Calculated properties

* LuSi (space group Cmcm), 0.2 atomic percent excess silicon: r2SCAN + dilute-defect thermodynamics (remark: this method missed its lab check on diffusion in compounds; a lower path may exist) effective activation energy at 300 °C of diffusion by the Si vacancy, formation plus migration (along a) 7.74 eV, effective activation energy at 300 °C of diffusion by the Si antisite-vacancy pair, formation plus migration (along a) 2.13 eV, effective activation energy at 300 °C of diffusion by the divacancy, formation plus migration (along a) 5.38 eV
* interstitial molecular O2 in amorphous gallium zinc oxide (Ga:Zn = 1:1), vs. gas-phase O2, Fermi level set to the CB edge, site by a void, relaxed structure for q = 0: triplet O2, zero metal coordination on each O: DD-PBE0 (remark: a learned potential made the glass; not checked against measurements, and a related check on crystals missed; without dispersion; one site in one model) formation energy (charge 0) 0.77 eV, formation energy (charge -1) -0.77 eV, formation energy (charge -2) -2.24 eV